DFT-LDA run on rhombohedral AgCuNiSn (R-3m), (10-10) facet, 6.3 Å film (remark: doubtful: it includes the strain energy of another functional's geometry) finished: surface energy = 1.7 J m⁻²
LAK run on Ca2Y4HfTiP8 (C2/m) (remark: doubtful: it includes the strain energy of another functional's geometry) finished: E_f = -1.5 eV atom⁻¹
PET-OMat-S (machine-learned potential) run on tetragonal Sc4Ni5Zn (P4/mmm) (remark: without LO-TO splitting) finished: ω_max(Γ) = 266 cm⁻¹
HSE06+D3 run on monoclinic silver tetrachloroaurate (AgAuCl4) (C2/c), 2D sheet, 2 layers finished: E_vac − E_VBM = 7.9 eV
BLYP run on rhombohedral SrAgBi (R-3m), (11-20) facet, 10.0 Å film finished: density of states N(E) averaged over approximately E_F ± 0.2 eV = 0.228 states/eV per atom
MS-B86bl run on rhombohedral VTi3C3N (R3m), (11-20) facet, 7.5 Å film finished: calculated electronic band gap = 0.0 eV
r2SCAN meta-GGA run on orthorhombic Zr2TiCo3Cu6 (Fmmm) finished: aggregate shear-wave velocity V_S = 2.514 km/s, Debye temperature Θ_D from the average sound velocity = 358.8 K
r2SCAN+SOC run on trigonal Ta2WMoC4 (P3m1), (11-20) facet, 4.4 Å film finished: E_vac − E_F = 4.3 eV
r2SCAN meta-GGA run on ScGaMgO4 (R3m), Ag substituting for Mg, 1 in 4 finished: cell parameter a = 3.333 Å, c-axis lattice parameter = 25.21 Å, avg. dopant–NN distance (4 neighbors) = 2.176 Å, relative change in volume per atom = 2.367 %
DFT (PBEsol) run on orthorhombic FrGaP (Immm), point defect Si_{P}, 10% Si finished: density of states N(E) averaged over approximately E_F ± 0.4 eV = 0.258 states/eV per atom
HSE06 hybrid DFT run on hexagonal ZrWMo2S8 (P-6m2), point defect Fe_{Mo}, 1 in 6 finished: density of states N(E) averaged over approximately E_F ± 0.4 eV = 0.131 states/eV per atom, DOS spin polarization near E_F = 17.52 %, cell spin magnetic moment = 1.987 Bohr magnetons, highest spin magnetic moment among all atomic sites = 2.398 Bohr magnetons
vdW-DF2 run on Y3Fe2B2N3 (I4/mmm), (100) surface, 6.8 Å film finished: E_vac − E_F = 3.7 eV
DFT (PBEsol) run on Pt2CuAl (Pmmm) finished: density of states N(E) averaged over approximately E_F ± 0.4 eV = 0.252 states/eV per atom
r2SCAN meta-GGA run on ThIrAl (P-62m), (10-10) surface, 12.3 Å film finished: mean nearest-neighbour distance = 2.735 Å, film thickness (nucleus to nucleus) = 11.12 Å, separation of the closest pair of atoms = 2.568 Å
r2SCAN meta-GGA run on Hf2FePtSb2 (I-42d), (110) surface, 6.6 Å film (remark: doubtful) finished: electron affinity χ = 4.1 eV
B1WC run on monoclinic Zn8S6TeSe (Pm) finished: energy at which optical absorption first reaches 10 per micrometre = 3.912 eV, R at 589 nm = 20.14 %, n at 589 nm = 2.628, optical extinction coefficient at a wavelength of 589 nm = 0.025, n at 193 nm = 3.425, optical extinction coefficient at a wavelength of 193 nm = 1.793